Simulation summary

AuNa2K3O2Te [P-4m2] / LDA / volume 24.9 Å³ per atom
Sc8AsPBi6 [Immm], -1% biaxial strain in the (100) plane / BEEF-vdW / volume 25.4 Å³ per atom
HgAsP [R3m] / HISS+SOC (remark: doubtful: it relaxed to a cell whose proportions differ from the given one's by over 8%) / volume 25.9 Å³ per atom
NiPtCo2 [P4/mmm] / EAM (force field) / volume 11.7 Å³ per atom